First-principles data

N$_2$OZr$_2$(100) surface (I4/mmm), 6.0 Å thick film by HISS (remark: doubtful: it includes the strain energy of another functional's geometry) -> E$_{surf}$ 1.23 J m⁻²
Ag$_2$GaSc$_4$Zn (R$\bar{3}$m) by r2SCAN -> cell length a 4.782 Å, lattice parameter c 23.46 Å
Nb$_2$O$_8$TaV (P2/m) by r2SCAN -> cell length a 4.766 Å, length of lattice vector b 3.052 Å, lattice parameter c 9.570 Å
CoRuY$_2$ (P4/mmm), Mn substituting for Co, sublattice concentration 1/8 by r2SCAN (remark: doubtful: the cells may be in different spin or electronic states, so their differences needn't come from the stated change) -> D(E) averaged from about 0.4 eV below to about 0.4 eV above E$_F$ 0.715 states/eV per atom, net spin magnetisation per cell 7.657 Bohr magnetons
BeMgP$_4$PbSn (I$\bar{4}$) by PBEsol -> polycrystalline shear wave velocity 2.698 km s⁻¹, Debye characteristic temperature from elastic data 316.8 K
N$_3$OZr$_6$ (R3) by MS1 (remark: doubtful: it includes the strain energy of another functional's geometry) -> formation enthalpy -1.66 eV per atom
Cs3K2AuAs2 (R-3m), neutral Au-on-As antisite, 32-atom cell by HSEsol+SOC (remark: doubtful) -> calculated maximum bandgap in the neighbourhood of the Fermi energy 0.608 eV
Cr$_4$Se$_8$Sr (R$\bar{3}$m) by SOGGA -> D(E) averaged from about 0.4 eV below to about 0.4 eV above E$_F$ 0.524 states/eV per atom, spin polarization near E$_F$ 85.69 %, largest atomic spin magnetic moment 2.724 Bohr magnetons
CaO$_6$Ra$_2$Se (Fm$\bar{3}$m), neutral missing O atom, vs. pure elements, 40 atoms/cell by PBEsol (remark: doubtful: the cell isn't fully relaxed) -> E$_f$ 2.91 eV
Cd$_6$SSe$_2$Te$_3$ (Cm), Mg substituting for Cd (site 5 of 6), sublattice concentration 1/18 by r2SCAN -> ΔE$_{sub}$ -1.42 eV
V2CdCl6 (C2/m) by HISS (remark: not the ground state) -> electron effective mass m* 0.52 m0
AuPt$_5$(110) surface (P4/mmm), 7.9 Å thick film by PBEsol -> electron work function 5.71 eV
AuCuPd$_4$ (P4/mmm) by PET-OMat-S (machine-learned potential) -> elastic modulus C$_{44}$ 67.15 GPa, ν (Hill average) 0.388, longitudinal wave speed c$_L$ in a polycrystal 4.038 km s⁻¹, polycrystalline shear wave velocity 1.726 km s⁻¹, Debye characteristic temperature from elastic data 234.7 K
BaPdGe (P213), (110) surface, 14.3 Å film by HISS (remark: doubtful: it includes the strain energy of another functional's geometry) -> E$_{surf}$ 0.80 J m⁻²
AgLaOSe(100) surface (P4/nmm), 10.2 Å thick film by vdW-DF2 -> E$_{vac}$ − E$_{CBM}$ 3.63 eV
ClMoO$_5$PRb(100) surface (P4/nmm), 12.9 Å thick film by SOGGA -> largest atomic spin magnetic moment 0.829 Bohr magnetons